First-principles data

copper in Fm-3m, no. 225, ordered alloy with Nb on 1 of 16 Cu sites, neutral Cu15Nb cell of space group Im-3m, uniaxial tension along [110], other stress components relaxed
functional: r2SCAN
[001] lateral strain at a longitudinal tensile strain of 1%: -0.9 %
[001] lateral strain at a longitudinal tensile strain of 2.5%: -2.3 %
[001] lateral strain at a longitudinal tensile strain of 5%: -5.0 %
[001] lateral strain at a longitudinal tensile strain of 6.2%: -6.4 %
[001] lateral strain at a longitudinal tensile strain of 7.5%: -8.1 %
[001] lateral strain at a longitudinal tensile strain of 10%: -12.4 %

ruthenium in Fm-3m, no. 225, uniaxial tension along [100] superimposed on a constant hydrostatic pressure of 4 GPa, other stress components relaxed, stress and strain relative to the hydrostatic state
functional: r2SCAN
remark: past the first instability in r2SCAN
transverse strain perpendicular to the loading direction and to [010] at 22.5% tensile strain: -5.0 %
transverse strain perpendicular to the loading direction and to [010] at 25% tensile strain: -5.5 %
transverse strain perpendicular to the loading direction and to [010] at 27.5% tensile strain: -5.9 %
transverse strain perpendicular to the loading direction and to [010] at 30% tensile strain: -6.4 %
transverse strain perpendicular to the loading direction and to [010] at 32.5% tensile strain: -6.8 %

BaF2 in Fm-3m, fluorite-type structure, in tension along [110], other stresses relaxed
functional: r2SCAN
remark: past the first instability in r2SCAN
transverse strain perpendicular to the loading direction and to [001] at 32.5% tensile strain: -5.8 %

BAs in F-43m, in compression along [100], other stresses relaxed
functional: r2SCAN
transverse strain along [010] at 12% compressive strain: 3.4 %
transverse strain along [010] at 14% compressive strain: 4.2 %
transverse strain along [010] at 16% compressive strain: 5.1 %
transverse strain along [010] at 18% compressive strain: 6.0 %
transverse strain along [010] at 20% compressive strain: 7.0 %
transverse strain along [010] at 22% compressive strain: 8.1 %

niobium phosphide in I41md, no. 109, NbAs structure, under uniaxial tensile stress along [001]
functional: r2SCAN
[100] lateral strain at a longitudinal tensile strain of 30%: -5.8 %
[100] lateral strain at a longitudinal tensile strain of 32.5%: -6.1 %
[100] lateral strain at a longitudinal tensile strain of 35%: -6.4 %
[100] lateral strain at a longitudinal tensile strain of 37.5%: -6.8 %

aluminum phosphide in F-43m, no. 216, tensile loading in the [110] direction, uniaxial stress state
functional: r2SCAN
transverse strain perpendicular to the loading direction and to [001] at 15% tensile strain: 0.2 %
transverse strain perpendicular to the loading direction and to [001] at 17.5% tensile strain: 0.2 %
transverse strain perpendicular to the loading direction and to [001] at 20% tensile strain: 0.3 %
transverse strain perpendicular to the loading direction and to [001] at 22.5% tensile strain: 0.3 %
transverse strain perpendicular to the loading direction and to [001] at 25% tensile strain: 0.3 %
transverse strain perpendicular to the loading direction and to [001] at 27.5% tensile strain: 0.1 %